An In atom (neighbours O at 2.06, 2.11, 2.11, 2.17 and 2.20 Å; H at 2.06 Å; nearest metal Zn at 3.17 Å; 2.06 Å from the defect) at interstitial H (charge 0; as H on metal; nearest metals Zn at 1.7 Å, In at 2.1 Å, Ga at 2.7 Å, Zn at 2.8 Å and Ga at 3.0 Å) in InGaZnO4 quenched into the amorphous state at 270 K ps⁻¹ was studied in HSE06 on r2SCAN geometries (remark: a learned potential made the glass; the structure isn't a minimum in HSE06; this form is never the stable one in HSE06), where its net s spin on the atom (in its PAW sphere) equals -0.011 electrons, its net p spin on the atom (in its PAW sphere) equals -0.003 electrons and its net d spin on the atom (in its PAW sphere) equals 0.020 electrons.